Computed values

Formula  Space group  Theory  Mean interband ε″ (800–2500 nm)
Ca₂NiCuP₂  P6̄m2  DFT-r2SCAN  12
Ag12Au3In  P4/mmm  DFT-r2SCAN  26